DFT results

| compound | symmetry | case | method | E_ads(H) with this run's functional [eV] |
|---|---|---|---|---|
| ZrAuGa | P-6m2 | (0001) surface | r2SCAN+rVV10 | -0.72 |